Calculated properties

In3AlP2As2 (Cm), -1% biaxial strain in the (001) plane by PBEsol → me* 0.05 m_0
NaCl-type AlAs, +3% biaxial strain in the (001) plane, other dimensions held by PET-OMAD-S (machine-learned potential) → energy relative to the unstrained structure 18.92 meV atom⁻¹, mean in-plane normal stress in the tension-positive convention 5.132 GPa
Ta3NbSi4 (Pmmm, #47) by PBE → average volume per atom 17.1 Å³/atom
CuZr (Cm, #8), +1.6% uniaxial strain along [100] by EAM (force field) (remark: doubtful: it relaxed to a cell whose proportions differ from the given one's by over 8%) → energy relative to the unstrained structure 1.899 meV atom⁻¹, stress along the uniaxial loading direction (positive for tension) 2.052 GPa